DFT results

alpha-trizinc diphosphide, (100) in-plane biaxial strain of +2%, no out-of-plane cell relaxation by PBE0@PBE → calculated minimum direct band gap 1.691 eV; vs measured: unstrained Zn3P2 (tetragonal, P42/nmc): band gap 1.5 eV (direct)